the asymmetric 45.0° grain boundary (4 -4 1)/(-1 -14 10) (Σ99) in CsCl-type NiAl | r2SCAN | excess volume per unit area 0.37 Å | shortest aluminum-aluminum distance 2.54 Å | nearest-neighbor Al-Ni distance (shortest) 2.26 Å | shortest nickel-nickel distance 2.28 Å
bare TiSi2 (001) substrate (C54 phase), surface Ti atom (bonded to H and 7 Si, and to Si of the adsorbate; 0.1 Å above the adsorbate-free surface's top heavy atom) beside intact adsorbed SiH4, coverage 0.64 per nm² | r²SCAN ΔSCF on r²SCAN+rVV10 geometries (remark: its lab check passed, but had no case like this; the thin slab distorts; the surface is metastable, as it has a lower form; its calibration, in a metal, may not carry over) | Ti 2p3/2 binding energy (referenced to the Fermi level, calibrated to one measured line) 453.89 eV